{"compound": "Ru3CuAl6", "space_group": "P3m1", "method": "MACE-MPA-0 (machine-learned potential)", "lowest optical phonon at the zone centre (negative if imaginary) [cm⁻¹]": 73.66}
{"compound": "Pt1 Ta1", "space_group": "Pmma, No. 51", "method": "PET-OMat-S (machine-learned potential)", "lowest optical phonon at the zone centre (negative if imaginary) [cm⁻¹]": 62.17}
{"compound": "O6 Pb3 Se1", "space_group": "R-3, No. 148", "method": "DFT (PBEsol)", "lowest optical phonon at the zone centre (negative if imaginary) [cm⁻¹]": 75.14}
{"compound": "Al4 Cu2 Ru1", "space_group": "Cmmm, No. 65", "method": "hybrid DFT (HSE06)", "lowest optical phonon at the zone centre (negative if imaginary) [cm⁻¹]": 112.3}
{"compound": "C6H18Cr2N12", "space_group": "R-3, No. 148", "system": "external pressure of 2 GPa", "method": "r2SCAN+rVV10", "lowest optical phonon at the zone centre (negative if imaginary) [cm⁻¹]": 69.48}
{"compound": "Cu2 Ge1 Mg1 Se4", "space_group": "I-42m, No. 121", "method": "PET-MAD-S 1.6 (machine-learned potential)", "lowest optical phonon at the zone centre (negative if imaginary) [cm⁻¹]": 57.72}
{"compound": "Co2 Pt2 Rh1", "space_group": "C2/m, No. 12", "method": "MACE-MPA-0 (machine-learned potential)", "lowest optical phonon at the zone centre (negative if imaginary) [cm⁻¹]": 118.9}
{"compound": "Ba1 O8 Pt4", "space_group": "R-3m, No. 166", "method": "DFT (PBEsol)", "lowest optical phonon at the zone centre (negative if imaginary) [cm⁻¹]": -103.7}
{"compound": "Al1 Fe1 Re1 Ru1", "space_group": "F-43m, No. 216", "method": "optPBE-vdW", "lowest optical phonon at the zone centre (negative if imaginary) [cm⁻¹]": 118.0}
{"compound": "ordered Si0.5Ge0.5", "space_group": "P-6m2, No. 187", "method": "DFT (PBEsol)", "lowest optical phonon at the zone centre (negative if imaginary) [cm⁻¹]": 60.21}
{"compound": "CO2", "space_group": "Cmce", "system": "at 1 GPa", "method": "r2SCAN+rVV10", "lowest optical phonon at the zone centre (negative if imaginary) [cm⁻¹]": 76.34}
{"compound": "O2 Pb1 Sr1", "space_group": "P-3m1, No. 164", "method": "DFT (PBEsol)", "lowest optical phonon at the zone centre (negative if imaginary) [cm⁻¹]": 43.85}
{"compound": "Al1 Ni9 Sn2", "space_group": "P4/mmm, No. 123", "method": "MACE-MPA-0 (machine-learned potential)", "lowest optical phonon at the zone centre (negative if imaginary) [cm⁻¹]": 90.13}
{"compound": "WMoCr2C2", "space_group": "Pm", "method": "hybrid DFT (HSE06)", "lowest optical phonon at the zone centre (negative if imaginary) [cm⁻¹]": 150.1}
{"compound": "Al1 Pd4 U1", "space_group": "F-43m, No. 216", "method": "DFT (PBEsol)", "lowest optical phonon at the zone centre (negative if imaginary) [cm⁻¹]": -93.77}
{"compound": "PdAuSn6", "space_group": "R-3", "method": "PET-OMat-S (machine-learned potential)", "lowest optical phonon at the zone centre (negative if imaginary) [cm⁻¹]": 41.25}